[rev-vdW-DF2] CH3CHCH3 on the (110) surface of tungsten (remark: this method missed its lab check): formation energy with CH4(g) and H2(g) as reference states = 1.24 eV
[r2SCAN+rVV10//rev-vdW-DF2] Al(CH3CH(CH2)CH3)2 adsorbed on Al/Co-terminated CoAl(110) (remark: the same calculation in rev-vdW-DF2 missed its lab check; the slab's lower magnetic state isn't used): E_f [reference phases: Al(s), CH4(g), H2(g)] = 3.59 eV
[optB88-vdW//rev-vdW-DF2] CCHC adsorbed on Ru(10-15) (remark: the same calculation in rev-vdW-DF2 missed its lab check): formation energy with CH4(g) and H2(g) as reference states = 3.19 eV
[optB88-vdW//rev-vdW-DF2] CH3NC(CH3)(O)NCH3 on the (111) surface of rhodium (remark: the same calculation in rev-vdW-DF2 missed its lab check): formation energy ΔE_f with respect to gaseous CH4, NH3, H2O and H2 = 4.06 eV
[optB88-vdW//rev-vdW-DF2] COH on the silicon-terminated (021) surface of C49-phase TiSi2 (lattice parameters a < c < b) (remark: the same calculation in rev-vdW-DF2 missed its lab check): ΔE_f (vs. CH4(g), H2O(g), H2(g)) = 1.88 eV
[r2SCAN+rVV10//rev-vdW-DF2] N/Ti-terminated TiN(100) with adsorbed Ti(HBr)(NH2)Br2 (remark: the same calculation in rev-vdW-DF2 missed its lab check): formation energy (reference phases: Ti(s), HBr(g), NH3(g), H2(g)) = -6.71 eV
[r2SCAN+rVV10//rev-vdW-DF2] cyclo-C(CH2CH3)(SiH)CHCHCHCH_ads at the Ni/Si-terminated NiSi(111) surface (remark: the same calculation in rev-vdW-DF2 missed its lab check; the surface itself rearranges): ΔE_f (vs. CH4(g), SiH4(g), H2(g)) = 5.82 eV
[rev-vdW-DF2] Al(CH2CHCH2)(N(CH3)2) adsorbed on Al/Rh-terminated RhAl(110) (remark: this method missed its lab check): formation energy (reference phases: Al(s), CH4(g), NH3(g), H2(g)) = 2.33 eV
[HISS] Cl on O's site in amorphous In-Ga-Zn oxide (In:Ga:Zn = 1:1:2), mean over sites, Fermi level at the conduction band minimum, against ½Cl2 and ½O2 (remark: a learned potential made the glass; not checked against measurements; some of its traps are shallow in r2SCAN, and may ionise in a larger cell): formation energy at charge -1 = 3.24 eV
[HISS] O vacancy near the interface of amorphous HfO2 on one-layer MoS2, in a-HfO2, 4.2 Å from interface 1, site bonded to 3 Hf, E_F at the monolayer MoS2 VBM, referenced to molecular O2 (remark: one site in one model; not checked against measurements): formation energy of the defect with charge q = +1 = 3.49 eV, formation energy of the defect with charge q = 0 = 6.40 eV
[r2SCAN meta-GGA] an O vacancy near the interface of amorphous Al2O3 on amorphous InGa3Zn2O8, 1.9 Å into the amorphous Al2O3 from interface 1, at a site bonded to 2 Al + 1 Ga, Fermi level at the VBM of amorphous InGa3Zn2O8, against O2 molecules (remark: one site in one model; a nearby site is lower; a lower state of another sort isn't counted; a lower structure may be missing; not checked against measurements): formation energy of the defect with charge q = +2 = 0.74 eV
[r2SCAN+rVV10//rev-vdW-DF2] cyclic adsorbate cyclo[C(CF3)CHC(CF3)OSiO] on an Ir(211) slab (remark: the same calculation in rev-vdW-DF2 missed its lab check): E_form relative to HF, CH4, H2O, SiH4 and H2 gases = 4.95 eV
[HISS] F_O defect in a-In-Ga-Zn-O with a cation ratio of In:Ga:Zn = 1:3:6, O site with nearest neighbors before doping at 1.87 and 1.92 Å (Ga), 2.02 Å (Zn) and 2.42 Å (In), E_C − E_F = 0, energies referred to ½F2 and ½O2 (remark: a learned potential made the glass; not checked against measurements; one site in one model; may include the glass's own relaxation): formation energy at charge +1 = 0.07 eV
[r2SCAN meta-GGA] F on O's site in amorphous In-Zn oxide (In:Zn = 5:1), at an O site originally bonded to In at 2.08 Å, In at 2.17 Å, In at 2.28 Å, In at 2.29 Å, Fermi level at the conduction band minimum, against ½F2 and ½O2 (remark: a learned potential made the glass; not checked against measurements; one site in one model): formation energy at charge +1 = -1.71 eV
[rev-vdW-DF2] SiCH3 on the Si-terminated tetragonal MoSi2(112) surface at an initial O coverage of 14.5 atoms/nm², supercell area of 1.24 nm² (remark: this method missed its lab check on clean surfaces; the surface itself rearranges; the layer rearranges into a higher form than its reference, and a lower one may exist; the layer has a lower arrangement that the search missed; may include a further rebuilding of the surface): ΔE_f (vs. CH4(g), SiH4(g), H2(g)) = 1.13 eV, change in adsorption energy relative to the clean surface (positive = weaker binding) = 1.30 eV
[RPBE//rev-vdW-DF2] CH2 on the (111) surface of copper (remark: the same calculation in rev-vdW-DF2 missed its lab check): formation energy with CH4(g) and H2(g) as reference states = 2.28 eV
[r2SCAN+rVV10//rev-vdW-DF2] cyclo-CH(Si)CHCHCHCH_ads at the Co/Si-terminated CoSi(100) surface (remark: the same calculation in rev-vdW-DF2 missed its lab check; the slab's lower magnetic state isn't used): ΔE_f (vs. SiH4(g), CH4(g), H2(g)) = 5.10 eV
[r2SCAN+rVV10//rev-vdW-DF2] cyclic adsorbate cyclo[CCCH(O)CHCH] on a Mo(321) slab (remark: the same calculation in rev-vdW-DF2 missed its lab check): ΔE_f (vs. H2O(g), CH4(g), H2(g)) = 4.30 eV
[HISS] Cl at an interstitial site in a-InGaZnO4, mean over sites, Fermi level at the conduction band minimum, against ½Cl2 (remark: a learned potential made the glass; not checked against measurements): formation energy at charge -1 = -1.21 eV
[r2SCAN meta-GGA] N_O defect in a-In-Ga-Zn-O with a cation ratio of In:Ga:Zn = 10:1:1, Fermi level at the conduction band edge, reference states ½N2 and ½O2, oxygen site with original nearest neighbors Zn (2.03 Å) and In (2.13, 2.16, 2.37 Å) (remark: a learned potential made the glass; not checked against measurements, and a related check on crystals missed; one site in one model; includes a lasting rearrangement of the glass): formation energy at charge +1 = 4.74 eV
[RPBE//rev-vdW-DF2] CH3N adsorbate on the mixed molybdenum/nitrogen termination of beta-Mo2N(001) (remark: the same calculation in rev-vdW-DF2 missed its lab check): ΔE_f (vs. CH4(g), NH3(g), H2(g)) = 0.93 eV
[HSE06 (relaxed in HSE06)] O_i in a-In-Ga-O (In:Ga = 1:5), at a site where it rests at charge 0 as a peroxide ion, with O bonded to Ga at 1.89 Å, In at 2.19 Å, and O bonded to Ga at 1.92 Å, Ga at 1.99 Å, Fermi level at the conduction band minimum, against ½O2 (remark: a learned potential made the glass; not checked against measurements, and a related check on crystals missed; one site in one model): formation energy at charge 0 = 1.11 eV, formation energy at charge -2 = -1.89 eV
[r2SCAN meta-GGA] N_O defect in a-In-Ga-Zn-O with a cation ratio of In:Ga:Zn = 1:3:2, O site originally coordinated by two Ga (1.84, 1.85 Å) and one Zn (1.99 Å), Fermi level at the CBM, referenced to ½N2 and ½O2 (remark: a learned potential made the glass; not checked against measurements, and a related check on crystals missed; one site in one model): formation energy at charge +1 = 5.52 eV, formation energy at charge -1 = 3.77 eV
[optB88-vdW//rev-vdW-DF2] surface-bound CH3N(CH3)CH2CHN(CH2)CH2 on silicon-terminated NiSi2(111) (remark: the same calculation in rev-vdW-DF2 missed its lab check): ΔE_f (vs. CH4(g), NH3(g), H2(g)) = 5.06 eV